First-principles data

interstitial O at the coincidence interface of Al3Sc(111) with O-terminated α-quartz SiO2(0001), 1 solute per 0.87 nm², 3:4 surface unit cell match, twist angle 30°, SiO2 strain 1.7% and 1.7% by RPBE (remark: not checked against measurements; an idealized interface, with no sites tried inside the SiO2; the partner has distorted; may depend strongly on the coverage; a lower structure may exist) → minimum segregation energy over all sites, referenced to an interstitial site in bulk Al3Sc (negative = attractive) -2.29 eV